DFT results

With r2SCAN, we obtain for CsMnBr3 [P63/mmc] (-1% biaxial strain in the (0001) plane) (remark: not the ground state) a conduction-band effective mass of 1.44 m0.
Calculations on C13H10N4Te5 [#5] (biaxial ε_∥ = -1.5%, (010) plane) with rVV10 yield a conduction-band effective mass of 2.77 m0.